{"formula": "LiTaO3", "sg": "Cmcm", "xc": "HSEsol", "theoretical smallest valence-to-conduction band gap at the same k-point [eV]": 5.251, "observed": "LiTaO3 (R3c): smallest direct gap = 4.9 eV (298 K)"}
{"formula": "Ag3Zn3Sn2", "sg": "Pmm2", "case": "+3.38% shear strain between [010] and [001]", "xc": "DFT-PBE", "remark": "doubtful", "longest Ag bond length in the first coordination shell [Å]": 3.361}
{"formula": "ordered Cd1.5Mg0.5SnO4", "sg": "Pm, No. 6", "xc": "SevenNet-l3i5 (machine-learned potential)", "heat of formation [eV/atom]": -1.53}
{"formula": "Ba2TiSnO6", "sg": "Pmm2, No. 25", "case": "+2% biaxial strain in the (001) plane", "xc": "DFT-PBE", "average volume per atom [Å³/atom]": 14.3}
{"formula": "hcp Ni", "case": "+1.5% biaxial strain in the (0001) plane", "xc": "rSCAN", "theoretical band-gap energy [eV]": 0.00, "observed": "unstrained Ni (Fm-3m): band gap = 0 eV (a metal, no gap)"}
{"formula": "In2AsN", "sg": "P-4m2, No. 115", "xc": "DFT-PBEsol", "theoretical band-gap energy [eV]": 0.00}
{"formula": "CdMn3Te4", "sg": "R3m, No. 160", "case": "+2.4% biaxial strain in the (0001) plane, other dimensions held", "xc": "DFT-PBE", "⟨dNN⟩ [Å]": 2.800, "smallest first-neighbour distance of cadmium [Å]": 2.888, "longest Cd bond length in the first coordination shell [Å]": 2.899}
{"formula": "ScAl2N3", "sg": "Cm", "case": "+2.4% uniaxial strain along [100], other dimensions held", "xc": "GLLB-SC", "theoretical band-gap energy [eV]": 5.72}
{"formula": "ordered Sc0.25Ga0.25Al0.5N", "sg": "P-42m, No. 111", "xc": "SevenNet-0+D3(BJ) (machine-learned potential)", "heat of formation [eV/atom]": -1.30}
{"formula": "Li4TiCO6", "sg": "C2, No. 5", "case": "-3% biaxial strain in the (001) plane, other dimensions held", "xc": "DFT-HSE06", "theoretical smallest valence-to-conduction band gap at the same k-point [eV]": 6.271}
{"formula": "NbTe2", "sg": "R3m", "xc": "PBE+D3(BJ)", "theoretical band-gap energy [eV]": 0.00, "observed": "NbTe2 (phase not stated): band gap = 0 eV (metallic, no gap)"}
{"formula": "w-BAs", "case": "+1% biaxial strain in the (0001) plane", "xc": "DFT-PBE", "out-of-plane strain ε⊥ for the (0001) orientation [%]": -0.124}
{"formula": "Si2GeSn", "sg": "P3m1", "case": "-3% biaxial strain in the (0001) plane", "xc": "rVV10", "average volume per atom [Å³/atom]": 24.0}
{"formula": "3R-MoS2", "sg": "R3m, No. 160", "case": "-0.5% biaxial strain in the (0001) plane", "xc": "HSE06@PBE", "theoretical smallest valence-to-conduction band gap at the same k-point [eV]": 2.353}
{"formula": "LiAgCoF4", "sg": "P2", "xc": "PBE+U", "average volume per atom [Å³/atom]": 13.5}
{"formula": "Mg2AsI", "sg": "R3m, No. 160", "xc": "SCAN", "average volume per atom [Å³/atom]": 31.7}